bare β-Si3N4(10-10), Cl atom (bonded to H, and to Si of the surface) of intact adsorbed HCl, coverage 0.76 per nm²; HSE06 ΔSCF on r2SCAN+rVV10 geometries (remark: not checked against measurements; at best metastable, as a reacted form is lower; less sure, as electrons probably drifted into a level that the hole pulls down); core-level Cl 2p3/2 binding-energy shift (relative to Cl bonded to H in gaseous HCl) 0.86 eV
pristine tantalum (110) substrate, Cl atom (bonded to Mo, and to 3 Ta of the surface; one of 4 alike) of intact adsorbed MoCl5, adsorbate coverage of 0.81 per nm²; r2SCAN ΔSCF on r2SCAN+rVV10 geometries (remark: not checked against measurements; at best metastable, as a reacted form is lower); core-level Cl 2p3/2 binding-energy shift (relative to Cl bonded to H in gaseous HCl, after adding the adsorbate-free surface's work function) -2.52 eV; initial-state part of the Cl 2p3/2 shift (relative to Cl bonded to H in gaseous HCl, after adding the adsorbate-free surface's work function) 1.86 eV; final-state (screening) part of the Cl 2p3/2 shift (relative to Cl bonded to H in gaseous HCl, after adding the adsorbate-free surface's work function) -4.38 eV
gaseous silicon tetrachloride (SiCl4), Cl atom (bonded to Si; one of 4 alike), in the isolated-molecule limit; CCSD(T) with a fixed core hole on r2SCAN+rVV10 geometries; core-level Cl 2p3/2 binding-energy shift (relative to Cl bonded to H in gaseous HCl) -0.59 eV
Si(111) with a full monolayer of F, one bound to each top Si atom, Cl atom (in BCl2; bonded to B; one of 2 alike) of reacted BCl3 (split into BCl2F (with F from the slab, with no bond to the surface) and Cl (on Si)), adsorbate coverage of 0.87 per nm²; HSE06 ΔSCF on r2SCAN+rVV10 geometries (remark: not checked against measurements; an idealized termination; other products may be lower); core-level Cl 2p3/2 binding-energy shift (relative to Cl bonded to B in gaseous BCl3) -0.77 eV
Al₂O₃ (amorphous, bare surface), Cl atom (bonded to B) of intact adsorbed BCl3, adsorbate coverage of 0.90 per nm²; HSE06 ΔSCF on r2SCAN+rVV10 geometries (remark: not checked against measurements; one small patch, and a learned potential made the glass; at best metastable, as a reacted form is lower; a bond of the surface opens); core-level Cl 2p3/2 binding-energy shift (relative to Cl bonded to B in gaseous BCl3) -1.71 eV
bare hexagonal La2O3(0001), Cl atom (bonded to 2 La of the surface) of reacted SiH2Cl2 (split into ClH2Si (on La and O) and Cl (on La)), coverage 0.83 per nm²; PBEsol ΔSCF on r2SCAN+rVV10 geometries (remark: not checked against measurements; other products may be lower; a little less sure, as it converged slowly); core-level Cl 2p3/2 binding-energy shift (relative to Cl bonded to Si in gaseous SiH2Cl2) -3.97 eV
(101) facet of SiO₂ in the α-cristobalite phase capped with 4.9 NH₂ per nm², Cl atom (bonded to Hf; one of 4 alike) of intact adsorbed HfCl4, adsorbate coverage of 0.61 per nm²; PBEsol ΔSCF on r2SCAN+rVV10 geometries (remark: not checked against measurements; one of several forms of this termination; the surface is metastable, as it has a lower form); core-level Cl 2p3/2 binding-energy shift (relative to Cl bonded to Hf in gaseous HfCl4) -3.07 eV
OH-terminated m-HfO₂(-111) (terminal OH: 2.3 nm⁻², bridging OH: 2.3 nm⁻²), Cl atom (bonded to P, and to Hf of the surface; one of 2 alike) of intact adsorbed PCl3, adsorbate coverage of 0.76 per nm²; PBEsol ΔSCF on r2SCAN+rVV10 geometries (remark: not checked against measurements; at best metastable, as a reacted form is lower); core-level Cl 2p3/2 binding-energy shift (relative to Cl bonded to P in gaseous PCl3) -0.95 eV
pristine NiSi(010) in the Pnma setting with b as the smallest lattice parameter, Cl atom (bonded to Ta; Cl-Ta 2.35 Å) of intact adsorbed TaCl5, adsorbate coverage of 0.89 per nm²; RPBE ΔSCF on r2SCAN+rVV10 geometries (remark: not checked against measurements; the thin slab distorts; the surface is metastable, as it has a lower form; at best metastable, as a reacted form is lower; a charge-transfer final state, so the main line may lie higher); core-level Cl 2p3/2 binding-energy shift (relative to Cl bonded to Ta in gaseous TaCl5, a mean over 5 such atoms, after adding the adsorbate-free surface's work function) -3.17 eV
pristine platinum (111) substrate, Cl atom (bonded to 3 Pt of the surface) of the adsorbed product of the step MoOCl4 → MoOCl3* + Cl*, adsorbate coverage of 0.94 per nm²; PBEsol ΔSCF on r2SCAN+rVV10 geometries (remark: not checked against measurements; the program warned about the relaxation's electronic state; the product may have lower forms); core-level Cl 2p3/2 binding-energy shift (relative to Cl bonded to Mo in gaseous MoOCl4, after adding the adsorbate-free surface's work function) -1.45 eV
W(110) with one threefold-site O atom per two top-layer W atoms (2×1 periodicity), Cl atom (bonded to 3 W of the surface) of the adsorbed product of the step HfCl4 → HfCl3* + Cl*, adsorbate coverage of 0.88 per nm²; RPBE ΔSCF on r2SCAN+rVV10 geometries (remark: not checked against measurements; the product may have lower forms); core-level Cl 2p3/2 binding-energy shift (relative to Cl bonded to Hf in gaseous HfCl4, after adding the adsorbate-free surface's work function) -1.91 eV
clean (100) surface of germanium with p(2×2) ordering of buckled dimers, Cl atom (bonded to Al, and to Ge of the surface) of intact adsorbed AlCl3, adsorbate coverage of 0.78 per nm²; HSE06 ΔSCF on r2SCAN+rVV10 geometries (remark: not checked against measurements); core-level Cl 2p3/2 binding-energy shift (relative to Cl bonded to Al in gaseous AlCl3) -2.48 eV
bare Si0.5Ge0.5(100), with buckled dimers (p(2×2)), Cl atom (bonded to Mo, and to Si of the surface) of intact adsorbed MoO2Cl2, coverage 0.82 per nm²; r2SCAN ΔSCF on r2SCAN+rVV10 geometries (remark: not checked against measurements; one random arrangement of the alloy; at best metastable, as a reacted form is lower; less sure, as electrons probably drifted into a level that the hole pulls down); core-level Cl 2p3/2 binding-energy shift (relative to Cl bonded to Mo in gaseous MoO2Cl2) -2.01 eV; final-state (screening) part of the Cl 2p3/2 shift (relative to Cl bonded to Mo in gaseous MoO2Cl2) -2.39 eV
bare cubic TaN(100), distorted, Cl atom (bonded to Si, and to Ta of the surface; one of 3 alike) of intact adsorbed SiCl4, coverage 0.65 per nm²; PBEsol ΔSCF on r2SCAN+rVV10 geometries (remark: not checked against measurements; the thin slab distorts; the surface is metastable, as it has a lower form; partly dissociated, with a bond stretched by over 18%; the slab is probably too thin, so it may be 0.4 eV off; at best metastable, as a reacted form is lower); core-level Cl 2p3/2 binding-energy shift (relative to Cl bonded to Si in gaseous SiCl4, after adding the adsorbate-free surface's work function) -3.94 eV
pristine molybdenum (110) substrate, Cl atom (in Cl4Ta; bonded to Ta, and to Mo of the surface; one of 2 alike) of the adsorbed product of the step TaCl5 → TaCl4* + Cl*, adsorbate coverage of 0.89 per nm²; r2SCAN ΔSCF on r2SCAN+rVV10 geometries (remark: not checked against measurements; the product may have lower forms); core-level Cl 2p3/2 binding-energy shift (relative to Cl bonded to Ta in gaseous TaCl5, a mean over 5 such atoms, after adding the adsorbate-free surface's work function) -2.23 eV; initial-state part of the Cl 2p3/2 shift (relative to Cl bonded to Ta in gaseous TaCl5, a mean over 5 such atoms, after adding the adsorbate-free surface's work function) 0.08 eV; final-state (screening) part of the Cl 2p3/2 shift (relative to Cl bonded to Ta in gaseous TaCl5, a mean over 5 such atoms, after adding the adsorbate-free surface's work function) -2.31 eV